Calculated properties

compound  symmetry  method  G-modulus [GPa]  elastic modulus (E) [GPa]
LaCdB5O10  P21/c, no. 14  r2SCAN meta-GGA  64  168
NaMo3N4  P-3m1  r2SCAN meta-GGA  144  360
Zr2SnO2  I4/mmm, no. 139  r2SCAN meta-GGA  45  122
Na2Ba4C12H7  P-3m1, no. 164  r2SCAN meta-GGA  55  134
Na3BiTe3  P213, no. 198  r2SCAN+rVV10  11  28
PaB2C  I41/amd, no. 141  r2SCAN meta-GGA  132  329
Cu2ZnSiS4  P-421m, no. 113  r2SCAN meta-GGA  37  98
ZrNi2P2  I4/mmm, no. 139  r2SCAN meta-GGA  65  175
TaNi12CuZn2  I4/mmm, no. 139  r2SCAN meta-GGA  91  238
Mg2ThS4  Pnma  r2SCAN meta-GGA  40  102
Ca2Mg2ThGe3O12  I41/acd, no. 142  r2SCAN meta-GGA  74  188
Ru5Pd2  R-3m  r2SCAN meta-GGA  121  318
Co3Ni2Ga  C2/m, no. 12  r2SCAN meta-GGA  77  205
ZnSnSbP  Cc, no. 9  r2SCAN+rVV10  34  87
WMnFeAl  F-43m  r2SCAN meta-GGA  165  409
Ru2ZrSi  Fm-3m, no. 225  r2SCAN meta-GGA  113  292
Hf2(CN2)N2  P-3m1, no. 164  r2SCAN meta-GGA  32  89
Sr2BiFeSb2O12  P312, no. 149  r2SCAN meta-GGA  42  110
CaMg3CdTe5  P21  r2SCAN+rVV10  9  26
Hf2Ti10Mo4N15  I4/mmm, no. 139  r2SCAN meta-GGA  181  452
Ca3YSc8O16  Pm  r2SCAN meta-GGA  92  231
rock-salt ThS  -  r2SCAN+rVV10  42  114
K2MgSiS4  P42/mcm, no. 132  r2SCAN+rVV10  20  51
Tl23Cu8RuBr48  P-1, no. 2  r2SCAN+U+rVV10  8  22